Computed values

Within ωB97M-V/SMD//B3LYP-D4 with no outer waters, aqueous [Cu(NO3)(OH)(H2O)3] (square pyramidal, doublet, ligand bound by 1 O; ligand, in any protonation state: nitrate) is found to have a Wiberg bond order from Cu to the ligand's O of 0.18, a Wiberg bond order from Cu to hydroxide of 0.35, a lowest Wiberg bond order from Cu to water of 0.07 and a highest Wiberg bond order from Cu to water of 0.15. Ge in place of one Al atom 4.0 Å below the Al-terminated Al3Ti(110) surface was studied in rev-vdW-DF2, where its height of Ge above the clean surface's top atoms equals -3.97 Å, its displacement of Ge from the lattice site equals 0.00 Å, its distance from Ge to the nearest Ti equals 2.62 Å, its distance from Ge to the nearest Al equals 2.89 Å, its Bader charge of Ge equals -1.15 e and its largest displacement of a host atom equals 0.09 Å.